{"formula": "Sr2AuAs", "sg": "Fm-3m", "xc": "r²SCAN", "remark": "without LO-TO splitting", "ω_max(Γ) [cm^-1]": 126}
{"formula": "Y2Sc2InN5", "sg": "Immm", "xc": "PET-OMat-S (machine-learned potential)", "lowest optical-branch frequency at the BZ center (negative for an imaginary mode) [cm^-1]": 83.80}
{"formula": "K2MnH5", "sg": "P4/mmm", "xc": "GGA-PBEsol", "remark": "not the ground state", "calculated density [g cm⁻³]": 1.881, "average nearest-neighbor distance [Å]": 1.953, "unit-cell parameter a [Å]": 5.848, "c [Å]": 3.567, "mean distance between the manganese site and the 6 closest atoms [Å]": 1.704}
{"formula": "lithium thioindate", "sg": "I4_1/amd", "xc": "GGA-PBEsol", "calculated electronic band gap [eV]": 0.92, "experimental value": "LiInS2 (Pna21): band gap = 3.59 eV (298 K)"}
{"formula": "CsRbAu2F8", "sg": "Imm2", "xc": "r²SCAN", "ε(0)": 5.8}
{"formula": "Pb3Sn2Se4Te", "sg": "R3m", "xc": "PET-MAD-S 1.6 (machine-learned potential)", "E_f [eV per atom]": -0.54}
{"formula": "In2SeI4", "sg": "I4/mmm", "xc": "r²SCAN", "harmonic mean of the directional hole effective masses [m0]": 0.379}
{"formula": "Co3Ag2Al", "sg": "C2/m", "xc": "PET-OMat-S (machine-learned potential)", "bulk modulus K [GPa]": 130}